First-principles data

ordered Mg0.125Zn0.875Se (F-43m), substitutional Nb on the Mg site (NbMg), an ordered alloy by HSE06 hybrid DFT (remark: less sure for a partly filled d or f shell; the host's gap may be too narrow) => double donor level (2+/+) above E_v 0.56 eV, double donor level (2+/+) below E_c 1.94 eV, donor level (+/0) above E_v 2.39 eV, donor ionization energy (+/0) 0.11 eV
ordered Mg0.5Zn0.5Se (P-4m2), substitutional As on the Zn site (AsZn), an ordered alloy by r²SCAN+rVV10 with HSE06 band edges (remark: the host's gap may be too narrow) => donor level (+/0) above E_v 1.84 eV, donor ionization energy (+/0) 1.10 eV, acceptor ionization energy (0/−) 2.37 eV, acceptor level (0/−) below E_c 0.57 eV
rhombohedral AlLaO3 (R-3c), P interstitial (P_{i}) by G0W0 from r²SCAN + r²SCAN relaxation energies (remark: a lower state may be missing; r2SCAN misplaces the host's 4f levels; the host's gap may be too narrow; not converged with the cell's size; not checked against measurements) => transition level (3+/+) above E_v 3.31 eV
monoclinic As2Se3, Mn interstitial (Mn_{i}) by HSE06 hybrid DFT (remark: a lower state may be missing; less sure for a partly filled d or f shell; a charge may not be stable; this method missed its lab check) => acceptor ionization energy (0/−) 1.68 eV, acceptor level (0/−) below E_c 0.35 eV, double acceptor level (−/2−) above E_v 1.73 eV, double acceptor level (−/2−) below E_c 0.31 eV, triple acceptor level (2−/3−) above E_v 1.97 eV, triple acceptor level (2−/3−) below E_c 0.06 eV
zircon-type HfSiO4, Fe interstitial (Fe_{i}) by HSE06 hybrid DFT (remark: a lower state may be missing; less sure for a partly filled d or f shell; a charge may not be stable; the host's gap may be too narrow; this method missed its lab check) => acceptor ionization energy (0/−) 6.04 eV, acceptor level (0/−) below E_c 1.21 eV, double acceptor level (−/2−) above E_v 6.18 eV, double acceptor level (−/2−) below E_c 1.06 eV
monoclinic ZrO2 (P21/c), Y on Zr's site, net spin 2 μB at charge +1 and 1 μB at charge 0, in a metastable form at charge +1 by HSE06 hybrid DFT (remark: the same atoms are lower as another defect; the host itself traps this carrier about as well) => donor level (+/0) above E_v 0.27 eV, donor ionization energy (+/0) 5.02 eV
zinc-blende ZnSe (F-43m), vacancy of Zn next to a vacancy of Zn, in its lowest form at each charge by r2SCAN meta-GGA (remark: the pair may not be bound; not checked against measurements) => transition level (3−/4−) above E_v 1.85 eV, ∂(ε(-3/-4) − E_VBM)/∂P 22 meV/GPa, pressure coefficient of the energy separation from the (-3/-4) level up to the CBM 44 meV/GPa
β-Ga2O3 (C2/m), P on O's site, on the 4i site with 3 Ga neighbours at a mean 1.87 Å by HSE06 hybrid DFT (remark: an unsure finite-size correction; the host's gap may be too narrow; not checked against measurements) => transition level (7+/5+) above E_v 0.92 eV, transition level (7+/5+) below E_c 3.29 eV
P substituting for O in free-standing monolayer BiOCl by r²SCAN+rVV10 with spin–orbit coupling (remark: one charge is never the lowest in HSE06 (negative U); such values missed their lab check) => donor level (+/0) above E_v 2.70 eV, donor ionization energy (+/0) 0.15 eV, (+1/0) transition level referenced to vacuum -5.04 eV, acceptor ionization energy (0/−) 1.08 eV, acceptor level (0/−) below E_c 1.77 eV, (0/-1) transition level referenced to vacuum -6.66 eV
cubic Dy$_2$O$_3$ (dysprosium(III) oxide) (Ia$\bar{3}$, no. 206), Dy-site Rh, 8a site, CN = 6 (O), d$_{avg}$ = 2.28 Å by HSE06 hybrid DFT (remark: less sure for a partly filled d or f shell; the host's gap may be too narrow) => double acceptor level (−/2−) above E_v 4.23 eV, double acceptor level (−/2−) below E_c 1.24 eV
Si-I, defect pair of In at a substitutional site and a Cr interstitial (In_{Si}–Cr_{i}), in its lowest form at each charge by r2SCAN meta-GGA => donor level (+/0) above E_v 0.19 eV, ∂(ε(+1/0) − E_VBM)/∂P 2 meV/GPa, pressure coefficient of the energy separation from the (+1/0) level up to the CBM -19 meV/GPa
ordered In0.5Al0.5P (P-4m2), substitutional Cu on the Al site (CuAl) by r²SCAN with HSE06 band edges (remark: not converged with the cell's size; less sure for a partly filled d or f shell; a charge may not be stable; this method missed its lab check) => donor level (+/0) above E_v 0.05 eV, donor ionization energy (+/0) 2.22 eV
alpha-AlF3 (R-3c), Se on F's site by G0W0 from r²SCAN + r²SCAN relaxation energies (remark: an unsure finite-size correction; the carriers may be the host's own; a charge may not be stable; the host's gap may be too narrow; not converged with the cell's size; not checked against measurements) => transition level (5+/4+) above E_v 2.03 eV, transition level (4+/3+) above E_v 2.74 eV
zinc blende BN, defect pair of substitutional C on the B site and substitutional Mg on the B site (CB–MgB), in its lowest form at each charge by DD-r²SCAN (remark: not checked against measurements) => transition level (0/2−) above E_v 6.03 eV, ∂(ε(0/-2) − E_VBM)/∂P 17 meV/GPa, pressure coefficient of the energy separation from the (0/-2) level up to the CBM -13 meV/GPa
wurtzite GaN, defect pair of substitutional Al on the Ga site and a Ga vacancy defect (AlGa–VGa), net spin 2 μB at charge +1 and 3 μB at charge 0, in a metastable form at charge +1 by HISS (remark: may be a broken-symmetry spin state; the spin is unsure; this method missed its lab check) => donor level (+/0) above E_v 1.23 eV, donor ionization energy (+/0) 2.83 eV
single Cl adatom on 4% biaxially tensile-strained freestanding monolayer 2H-WS2 by HSE06 hybrid DFT (remark: a charge is only barely stable; such values missed their lab check) => donor level (+/0) above E_v 0.11 eV, donor ionization energy (+/0) 1.26 eV, (+1/0) transition level referenced to vacuum -5.77 eV
cubic Sc2O3 (Ia-3), defect pair of substitutional Mg on the Sc site and substitutional N on the O site (MgSc–NO), in its lowest form at each charge by DD-r²SCAN (remark: not checked against measurements) => triple donor level (3+/2+) above E_v 1.53 eV, ∂(ε(+3/+2) − E_VBM)/∂P -16 meV/GPa, pressure coefficient of the energy separation from the (+3/+2) level up to the CBM 24 meV/GPa
single Ta-for-Mo substitution in a freestanding 2H-MoS2 monolayer strained in plane to ε_xx = ε_yy = −2% by r²SCAN+rVV10 (remark: such values missed their lab check) => acceptor ionization energy (0/−) 0.51 eV, acceptor level (0/−) below E_c 1.52 eV, (0/-1) transition level referenced to vacuum -5.59 eV
tetragonal TiSrO3 (I4/mcm), substitutional Cu on the Ti site (CuTi), net spin 2 μB at charge -1 and 1 μB at charge -2 by DD-r²SCAN (remark: depends on the cell's size; may include a distortion of the host itself) => double acceptor level (−/2−) above E_v 1.62 eV, double acceptor level (−/2−) below E_c 2.13 eV
zinc blende CdTe (F-43m), substitutional Tc on the Cd site (TcCd), net spin 4 μB at charge +1 and 5 μB at charge 0 by HSE06 hybrid DFT (remark: the spin is unsure) => donor level (+/0) above E_v 0.19 eV, donor ionization energy (+/0) 1.33 eV
β-Si3N4, defect pair of a N vacancy defect and a H interstitial (Vac_{N}–H_{i}), on the N site with 3 Si neighbours at a mean 1.73 Å, net spin 0 μB at charge 0 and 1 μB at charge -1, in a metastable form at charge -1 by HISS (remark: one charge is never the lowest (negative U); this method missed its lab check) => acceptor ionization energy (0/−) 5.41 eV, acceptor level (0/−) below E_c 1.22 eV
wurtzite ZnO (P6_3mc), substitutional Os on the Zn site (OsZn), in its lowest form at each charge by HSE06 hybrid DFT (remark: not checked against measurements) => triple donor level (3+/2+) above E_v 0.97 eV, ∂(ε(+3/+2) − E_VBM)/∂P -41 meV/GPa, pressure coefficient of the energy separation from the (+3/+2) level up to the CBM 57 meV/GPa
alpha-quartz SiO2 (P3_221), defect pair of substitutional Sn on the Si site and an O vacancy defect (SnSi–VO), in its lowest form at each charge by DD-r²SCAN (remark: not checked against measurements) => acceptor ionization energy (0/−) 8.27 eV, ∂(ε(0/-1) − E_VBM)/∂P 50 meV/GPa, pressure coefficient of the energy separation from the (0/-1) level up to the CBM 79 meV/GPa
4H-SiC, defect pair of substitutional N on the C site and a C vacancy defect (NC–VC), on the hexagonal site of C and the quasi-cubic site of C, net spin 1 μB at charge +2 and 0 μB at charge +1 by HISS (remark: the pair isn't bound at some charges; this method missed its lab check) => double donor level (2+/+) above E_v 1.65 eV, double donor level (2+/+) below E_c 2.04 eV
ordered In0.25Al0.75P (P-43m), N interstitial (N_{i}), an ordered alloy by r²SCAN with HSE06 band edges (remark: a lower state may be missing; a charge may not be stable; the host's gap may be too narrow) => double donor level (2+/+) above E_v 0.14 eV, double donor level (2+/+) below E_c 2.26 eV
zinc blende GaSb, Sb vacancy defect (VSb), net spin 1 μB at charge 0 and 0 μB at charge -1 by HSE06 hybrid DFT (remark: one charge is never the lowest (negative U); the same atoms are lower as another defect) => acceptor ionization energy (0/−) 0.34 eV, acceptor level (0/−) below E_c 0.43 eV
HfO2 (Pca21), N on O's site next to Sc on Hf's site, in its lowest form at each charge by DD-r²SCAN (remark: its two charges lie on unlike sites or axes; not checked against measurements) => double donor level (2+/+) above E_v 2.12 eV, ∂(ε(+2/+1) − E_VBM)/∂P 6 meV/GPa, pressure coefficient of the energy separation from the (+2/+1) level up to the CBM 5 meV/GPa
galena (PbS), P interstitial (P_{i}) by DD-RSH-CAM (remark: a lower state may be missing; spin-orbit coupling matters here, and is left out; this method missed its lab check) => transition level (3+/−) above E_v 0.32 eV, transition level (3+/−) below E_c 0.27 eV
rutile SnO2 (P42/mnm), Zn on Sn's site next to a vacancy of O, in its lowest form at each charge by HSEsol (remark: not checked against measurements) => donor level (+/0) above E_v 0.60 eV, ∂(ε(+1/0) − E_VBM)/∂P -6 meV/GPa, pressure coefficient of the energy separation from the (+1/0) level up to the CBM 59 meV/GPa
rhombohedral TiBaO3, Mo interstitial (Mo_{i}) by r²SCAN with HSE06 band edges (remark: a lower state may be missing; less sure for a partly filled d or f shell; an unsure finite-size correction; a charge may not be stable; the host's gap is unsure; the guest may have taken a host atom's site) => transition level (4+/3+) above E_v 2.66 eV, transition level (4+/3+) below E_c 1.29 eV
ZB GaAs, defect pair of substitutional Se on the As site and an As vacancy defect (SeAs–VAs), net spin 1 μB at charge -1 and 0 μB at charge -2, in a metastable form at charge -1 by HISS (remark: one charge is never the lowest (negative U); the same atoms are lower as another defect; it has rearranged away from the named sites; this method missed its lab check) => double acceptor level (−/2−) above E_v 0.69 eV, double acceptor level (−/2−) below E_c 1.02 eV
ordered GeSe0.75S0.25 (P-1), W interstitial (W_{i}), an ordered alloy by DD-RSH-CAM (remark: a lower state may be missing; spin-orbit coupling matters here, and is left out; less sure for a partly filled d or f shell; a charge may not be stable; this method missed its lab check) => transition level (4+/3+) above E_v 0.20 eV, transition level (4+/3+) below E_c 1.21 eV, triple donor level (3+/2+) above E_v 0.46 eV, triple donor level (3+/2+) below E_c 0.95 eV, double donor level (2+/+) above E_v 0.62 eV, double donor level (2+/+) below E_c 0.79 eV